Simulation summary

gold, diffusion of the Ru_Au-V_Au complex, path: the lowest for long-range travel by DFT (PBEsol) (remark: a rival form or path lies close; this method missed its lab check) → lowest principal value of the migration dipole tensor, P_saddle − ⟨P_ground⟩ with the ground state averaged over its orientations (positive when it dilates the lattice) 2.3 eV, intermediate principal value of the saddle-point elastic dipole tensor relative to the orientation-averaged ground state (positive = expansive) 3.1 eV, maximum eigenvalue of the elastic dipole difference P_saddle − ⟨Pgs⟩, with ⟨ ⟩ the average over orientations (positive = expansive) 9.5 eV
monoclinic hafnia, F_i diffusion, path: the lowest for long-range travel within one plane, charge -1 by HSE06 hybrid DFT (remark: not checked against measurements) → lowest principal value of the migration dipole tensor, P_saddle − ⟨P_ground⟩ with the ground state averaged over its orientations (positive when it dilates the lattice) 4.1 eV, intermediate principal value of the saddle-point elastic dipole tensor relative to the orientation-averaged ground state (positive = expansive) 15.0 eV, maximum eigenvalue of the elastic dipole difference P_saddle − ⟨Pgs⟩, with ⟨ ⟩ the average over orientations (positive = expansive) 19.5 eV
germanium, F_i diffusion, path: the lowest for long-range travel, charge -1 by r2SCAN meta-GGA (remark: this method missed its lab check) → lowest principal value of the migration dipole tensor, P_saddle − ⟨P_ground⟩ with the ground state averaged over its orientations (positive when it dilates the lattice) -5.2 eV, intermediate principal value of the saddle-point elastic dipole tensor relative to the orientation-averaged ground state (positive = expansive) 4.4 eV, maximum eigenvalue of the elastic dipole difference P_saddle − ⟨Pgs⟩, with ⟨ ⟩ the average over orientations (positive = expansive) 4.4 eV
rutile tin dioxide, B_i diffusion, path: the lowest for long-range travel along one line, charge +3 by r2SCAN meta-GGA (remark: not checked against measurements) → lowest principal value of the migration dipole tensor, P_saddle − ⟨P_ground⟩ with the ground state averaged over its orientations (positive when it dilates the lattice) -3.1 eV, intermediate principal value of the saddle-point elastic dipole tensor relative to the orientation-averaged ground state (positive = expansive) -2.4 eV, maximum eigenvalue of the elastic dipole difference P_saddle − ⟨Pgs⟩, with ⟨ ⟩ the average over orientations (positive = expansive) 7.6 eV
4H-silicon carbide, Cr_i diffusion, path: the lowest for long-range travel within one plane, charge 0 by DFT (PBEsol) (remark: a change of spin could lower the barrier; the supercell may bias an open shell's anisotropy; not checked against measurements) → lowest principal value of the migration dipole tensor, P_saddle − ⟨P_ground⟩ with the ground state averaged over its orientations (positive when it dilates the lattice) -1.8 eV, intermediate principal value of the saddle-point elastic dipole tensor relative to the orientation-averaged ground state (positive = expansive) 4.1 eV, maximum eigenvalue of the elastic dipole difference P_saddle − ⟨Pgs⟩, with ⟨ ⟩ the average over orientations (positive = expansive) 37.4 eV
indium phosphide, B_i diffusion, path: the lowest for long-range travel, charge +1 by DFT (PBEsol) (remark: a rival form or path lies close; the same calculation in r2SCAN missed its lab check) → lowest principal value of the migration dipole tensor, P_saddle − ⟨P_ground⟩ with the ground state averaged over its orientations (positive when it dilates the lattice) -4.6 eV, intermediate principal value of the saddle-point elastic dipole tensor relative to the orientation-averaged ground state (positive = expansive) -0.4 eV, maximum eigenvalue of the elastic dipole difference P_saddle − ⟨Pgs⟩, with ⟨ ⟩ the average over orientations (positive = expansive) 1.0 eV
monoclinic gallium(III) oxide, Fe_i diffusion, path: the lowest for long-range travel along one line, charge +2 by DFT (PBEsol) (remark: a rival form or path lies close; the supercell may bias an open shell's anisotropy; not checked against measurements) → lowest principal value of the migration dipole tensor, P_saddle − ⟨P_ground⟩ with the ground state averaged over its orientations (positive when it dilates the lattice) -8.5 eV, intermediate principal value of the saddle-point elastic dipole tensor relative to the orientation-averaged ground state (positive = expansive) -7.2 eV, maximum eigenvalue of the elastic dipole difference P_saddle − ⟨Pgs⟩, with ⟨ ⟩ the average over orientations (positive = expansive) 3.6 eV
silicon, Zn_i diffusion, path: the lowest for long-range travel, charge 0 by HSE06 hybrid DFT (remark: the same calculation in r2SCAN missed its lab check) → lowest principal value of the migration dipole tensor, P_saddle − ⟨P_ground⟩ with the ground state averaged over its orientations (positive when it dilates the lattice) -9.8 eV, intermediate principal value of the saddle-point elastic dipole tensor relative to the orientation-averaged ground state (positive = expansive) 6.4 eV, maximum eigenvalue of the elastic dipole difference P_saddle − ⟨Pgs⟩, with ⟨ ⟩ the average over orientations (positive = expansive) 6.4 eV
alpha-tantalum, H_i diffusion, path: the lowest for long-range travel by DFT (PBEsol) (remark: this method missed its lab check) → lowest principal value of the migration dipole tensor, P_saddle − ⟨P_ground⟩ with the ground state averaged over its orientations (positive when it dilates the lattice) -1.7 eV, intermediate principal value of the saddle-point elastic dipole tensor relative to the orientation-averaged ground state (positive = expansive) 0.3 eV, maximum eigenvalue of the elastic dipole difference P_saddle − ⟨Pgs⟩, with ⟨ ⟩ the average over orientations (positive = expansive) 1.7 eV
baddeleyite (zirconium dioxide), diffusion of the Hf_Zr-V_Zr complex, path: the lowest for long-range travel along one line, charge -4 by HSE06 hybrid DFT (remark: a rival form or path lies close; not checked against measurements) → lowest principal value of the migration dipole tensor, P_saddle − ⟨P_ground⟩ with the ground state averaged over its orientations (positive when it dilates the lattice) -14.1 eV, intermediate principal value of the saddle-point elastic dipole tensor relative to the orientation-averaged ground state (positive = expansive) 2.7 eV, maximum eigenvalue of the elastic dipole difference P_saddle − ⟨Pgs⟩, with ⟨ ⟩ the average over orientations (positive = expansive) 6.9 eV
C54 titanium disilicide (Fddd, #70), F_i diffusion, path: the lowest for long-range travel along one line by DFT (PBEsol) (remark: a rival form or path lies close; not checked against measurements) → lowest principal value of the migration dipole tensor, P_saddle − ⟨P_ground⟩ with the ground state averaged over its orientations (positive when it dilates the lattice) -5.9 eV, intermediate principal value of the saddle-point elastic dipole tensor relative to the orientation-averaged ground state (positive = expansive) 1.9 eV, maximum eigenvalue of the elastic dipole difference P_saddle − ⟨Pgs⟩, with ⟨ ⟩ the average over orientations (positive = expansive) 3.4 eV
MnP-type nickel monosilicide, diffusion of the W_Ni-V_Ni complex, path: the lowest for long-range travel along one line by r2SCAN meta-GGA (remark: a rival form or path lies close; not checked against measurements) → lowest principal value of the migration dipole tensor, P_saddle − ⟨P_ground⟩ with the ground state averaged over its orientations (positive when it dilates the lattice) -17.3 eV, intermediate principal value of the saddle-point elastic dipole tensor relative to the orientation-averaged ground state (positive = expansive) -3.3 eV, maximum eigenvalue of the elastic dipole difference P_saddle − ⟨Pgs⟩, with ⟨ ⟩ the average over orientations (positive = expansive) 15.8 eV
bixbyite indium(III) oxide (Ia-3, #206), diffusion of the Mg_In-V_In complex, path: the lowest for long-range travel, charge -4 by DFT (PBEsol) (remark: the pair may not be bound; a rival form or path lies close; not checked against measurements) → lowest principal value of the migration dipole tensor, P_saddle − ⟨P_ground⟩ with the ground state averaged over its orientations (positive when it dilates the lattice) -3.6 eV, intermediate principal value of the saddle-point elastic dipole tensor relative to the orientation-averaged ground state (positive = expansive) 0.0 eV, maximum eigenvalue of the elastic dipole difference P_saddle − ⟨Pgs⟩, with ⟨ ⟩ the average over orientations (positive = expansive) 11.5 eV
magnesium oxide, diffusion of the Ga_Mg-V_Mg complex, path: the lowest for long-range travel, charge -1 by HSE06 hybrid DFT (remark: a rival form or path lies close; not checked against measurements) → lowest principal value of the migration dipole tensor, P_saddle − ⟨P_ground⟩ with the ground state averaged over its orientations (positive when it dilates the lattice) -2.2 eV, intermediate principal value of the saddle-point elastic dipole tensor relative to the orientation-averaged ground state (positive = expansive) 0.7 eV, maximum eigenvalue of the elastic dipole difference P_saddle − ⟨Pgs⟩, with ⟨ ⟩ the average over orientations (positive = expansive) 14.4 eV
Ag (Fm-3m), Co migration by the vacancy mechanism, path: the lowest for long-range travel, on Ag's site, paired with a vacancy of Ag by RPBE (remark: a rival form or path lies close; the same calculation in PBEsol missed its lab check) → lowest principal value of the migration dipole tensor, P_saddle − ⟨P_ground⟩ with the ground state averaged over its orientations (positive when it dilates the lattice) -0.2 eV, intermediate principal value of the saddle-point elastic dipole tensor relative to the orientation-averaged ground state (positive = expansive) 1.0 eV, maximum eigenvalue of the elastic dipole difference P_saddle − ⟨Pgs⟩, with ⟨ ⟩ the average over orientations (positive = expansive) 4.6 eV
corundum (aluminum oxide), Ge_i diffusion, path: the lowest for long-range travel, charge +4 by HSE06 hybrid DFT (remark: a rival form or path lies close; not checked against measurements) → lowest principal value of the migration dipole tensor, P_saddle − ⟨P_ground⟩ with the ground state averaged over its orientations (positive when it dilates the lattice) 1.6 eV, intermediate principal value of the saddle-point elastic dipole tensor relative to the orientation-averaged ground state (positive = expansive) 8.7 eV, maximum eigenvalue of the elastic dipole difference P_saddle − ⟨Pgs⟩, with ⟨ ⟩ the average over orientations (positive = expansive) 23.8 eV